Calculated properties

Compound; Space group; System; Theory; Remark; Result
Bi(HSeO₃)(SeO₃); Cc; V_O, Wyckoff site 4a, x = 0.22, y = 0.33, z = 0.62; r²SCAN+rVV10 with HSE06 band edges; further charges may be stable; "unpaired electron count at charge +2 0.00; unpaired electron count at charge +1 1; unpaired electron count at charge 0 0.00"
K₂UO₄; I4/mmm; Kᵢ; r²SCAN with HSE06 band edges; -; "unpaired electron count at charge +1 0.00; unpaired electron count at charge 0 1"
Bi₂₅GaO₃₉; P1; Pb_Bi, Wyckoff site 1a, x = 0.25, y = 0.07, z = 0.58; r²SCAN with HSE06 band edges; further charges may be stable; "unpaired electron count at charge +2 1; unpaired electron count at charge 0 1; unpaired electron count at charge -1 0.00"
BaHgSe₂; Pmc2₁; V_Hg, Wyckoff position 2b at (0.5, 0.14, 0.51); r²SCAN+rVV10 with HSE06 band edges; -; "unpaired electron count at charge +4 0.00; unpaired electron count at charge +2 0.00; unpaired electron count at charge -1 1; unpaired electron count at charge -2 0.00"
CuHg₂AlTe₄; Pmn2₁; Cu_Al; r²SCAN+rVV10 with HSE06 band edges; -; "unpaired electron count at charge -1 1; unpaired electron count at charge -2 0.00"
ZrRhSb; F4̄3m; O_Sb; r²SCAN with HSE06 band edges; further charges may be stable; "unpaired electron count at charge 0 1; unpaired electron count at charge -2 1"
Cu₁₀Te₄S₁₃; Cm; Cu_Te, Wyckoff site 2a, x = 0.21, y = 0, z = 0.53; r²SCAN with HSE06 band edges; further charges may be stable; "unpaired electron count at charge 0 3; unpaired electron count at charge -2 1"
YOF; P21/c; N on O's site; r²SCAN with HSE06 band edges; -; "unpaired electron count at charge +3 2; unpaired electron count at charge +2 1; unpaired electron count at charge 0 1; unpaired electron count at charge -1 0.00"
Al₂Te₅; C2/m; Sb_Te, Wyckoff site 2a, x = 0, y = 0, z = 0; r²SCAN+rVV10 with HSE06 band edges; -; "unpaired electron count at charge +1 0.00; unpaired electron count at charge 0 1; unpaired electron count at charge -1 0.00"
wadeite (K₂ZrSi₃O₉); -; Al_Si; r²SCAN with HSE06 band edges; further charges may be stable; "unpaired electron count at charge 0 1; unpaired electron count at charge -1 0.00"
Na₃AgO₂; Ibam; substitutional vanadium on the Na site, 8g site at (0, 0.26, 0.25); r²SCAN with HSE06 band edges; further charges may be stable; "unpaired electron count at charge +3 1; unpaired electron count at charge +2 2; unpaired electron count at charge 0 2; unpaired electron count at charge -1 1; unpaired electron count at charge -2 0.00"
RbLiHfS₃; Cmcm; Co_Hf; r²SCAN with HSE06 band edges; -; "unpaired electron count at charge +1 2; unpaired electron count at charge 0 3; unpaired electron count at charge -1 2; unpaired electron count at charge -2 3; unpaired electron count at charge -3 2"